DFT results

We ran r2SCAN meta-GGA on the diamond(110)–Mo2N interface and found that its interface energy is 3.52 J/m².

We ran r2SCAN+rVV10 on the interface between Rh(111) and Sr-terminated orthorhombic perovskite-type SrHfO3(010) and found that its spacing is 2.31 Å.

When the interface between NiAl(110) and HfO2(−111) (baddeleyite type) is calculated with r2SCAN+rVV10, the spacing is 1.63 Å.

When the monolayer arsenene/NiSi2(110) interface is calculated with r2SCAN+rVV10, the unrelaxed work of separation is 0.624 J/m², the spacing is 2.494 Å, the work function of the contact is 4.820 eV and the change of vacuum level on adding the sheet is -0.518 eV.